Compound & System & Functional & Remark & Base-10 logarithm of the equilibrium fractional coverage of the intact adsorbate at 250 °C, without reactions \\
\hline
dehydrated surface of amorphous SiO$_{2}$ bearing strained, exposed Si centers and 1.4 free OH groups per square nanometer & methylsilane adsorbed, supercell area 1.45 nm², p$_{gas}$ = 10 Pa & transition-state theory on optB88-vdW//r2SCAN+rVV10 & not checked against measurements; one patch of a glass that a learned potential made; the slab has a lower form & -6.4 \\